First-principles data

Ba4Pu3O10 (space group No. 139) / r2SCAN meta-GGA / Pu-projected spin moment magnitude from a calculation with spin-orbit coupling: 3.42 μ_B
Sr2SnIrO6 (space group No. 14) / r2SCAN meta-GGA / Ir-projected spin moment magnitude from a calculation with spin-orbit coupling: 0.22 μ_B
Y5CoSb2 (space group No. 62) / r2SCAN+rVV10 / Co-projected spin moment magnitude from a calculation with spin-orbit coupling: 1.07 μ_B
Ba4IrO6 (space group No. 167) / r2SCAN meta-GGA / Ir-projected spin moment magnitude from a calculation with spin-orbit coupling: 0.15 μ_B
CaGeIrO6 (space group No. 163) / r2SCAN meta-GGA / Ir-projected spin moment magnitude from a calculation with spin-orbit coupling: 1.00 μ_B / O-projected spin moment magnitude from a calculation with spin-orbit coupling: 0.16 μ_B
Cu3Ir4O12 (space group No. 204) / r2SCAN meta-GGA / Ir-projected spin moment magnitude from a calculation with spin-orbit coupling: 0.05 μ_B / net spin moment with SOC: 2.15 μB per formula unit
Fr2AmCl8 (space group C2/m) / r2SCAN+rVV10 / Am-projected spin moment magnitude from a calculation with spin-orbit coupling: 4.86 μ_B